Compound & Space group & System & Method & Remark & EA [eV] \\
\hline
As2 S1 Te2 & R-3m, #166 & atomically thin sheet, 3 layers thick & LDA & - & 4.18 \\
Ag1 Ca1 Sb1(010) slab & Pnma, #62 & 9.1 Å thin film & HSE & - & 3.01 \\
I5 Li1 Na4(100) slab & Immm, #71 & 8.9 Å thin film & WC & - & 2.03 \\
Ac1 At3 & - & (0001) thin film, around 12 Å in thickness & HSE & - & 2.86 \\
Ga4 In2 Se3 Te3 & Cm, #8 & atomically thin sheet, 2 layers thick & rMS-RPBEl & doubtful & 3.88 \\
F1 Ga1 S1 & R3m, #160 & atomically thin sheet, 1 ML & TASK & doubtful & 2.40 \\
Cs3K2AuAs2 & - & (11-20) film, about 9 Å thick (on the ordered crystal's own axes), with In for the outermost Au & r²SCAN & - & 2.39 \\
In2 Te3 & C2/m, #12 & atomically thin sheet, 1 ML & LDA & - & 4.39 \\
Au1 P1 Sr1 & - & (100) thin film, thickness ≈ 8 Å, indices referred to the ordered cell, Ag substituted for the outermost Au & HSE12+SOC & - & 3.09 \\
Ga2AsSb & Pmn21 & (100) surface, 10.4 Å film & HISS & - & 3.90 \\
Al1 Cl1 S1 & P3m1, #156 & atomically thin sheet, 2 layers thick & SG4 & doubtful & 5.60 \\
Ge3Si & Pmm2 & (010) surface, 6.5 Å film, hydrogen-capped & r²SCAN & - & 3.52 \\